First-principles data

Crystal  System  Theory  Ir 4f7/2 core-electron binding energy (CEBE) from EF on a scale anchored to one measured line [eV]  ΔEB(Ir 4f7/2) relative to the substrate line [eV]
bare Ir(111)  surface Ir atom (bonded to 9 Ir, and to O of the adsorbate; 0.1 Å above the adsorbate-free surface's top heavy atom) beside intact adsorbed EtOH, coverage 0.98 per nm²  RPBE ΔSCF on r2SCAN+rVV10 geometries  60.62  -0.19